First-principles data

We ran r2SCAN+rVV10 on a Pt atom (bonded to 4 C, and to N of the surface) of intact adsorbed Pt(MeCp)Me3 on bare GaN(10-10) (coverage 1.01 per nm²) (remark: partly dissociated, with a bond stretched by over 18%; at best metastable, as a reacted form is lower) and found that its shortest Pt–C bond length is 2.04 Å, its maximum Pt–C bond length is 2.38 Å, its Pt–N bond length to the surface is 2.39 Å and its vertical distance above the highest heavy atom of the adsorbate-free surface is 2.0 Å.